Computed values

the reaction Ta(C2H4)(CH3)3Cl* → Ta(CH3)3Cl* + C2H4* on Al-terminated Al3Ta(110) by r2SCAN+rVV10//rev-vdW-DF2 (remark: the same calculation in rev-vdW-DF2 missed its lab check; a lower path, on which other bonds change too, may exist) -> activation barrier from the adsorbed reactant 1.61 eV
Ga-site vacancy in a freestanding two-dimensional GaS monolayer by r2SCAN+rVV10 (remark: one charge is never the lowest in HSE06 (negative U); such values missed their lab check) -> transition level above valence band (+1/0) 0.53 eV, transition level below conduction band (+1/0) 2.28 eV, transition level relative to the vacuum level (+1/0) -5.97 eV, transition level above valence band (0/-1) 0.72 eV, transition level below conduction band (0/-1) 2.09 eV, transition level relative to the vacuum level (0/-1) -5.78 eV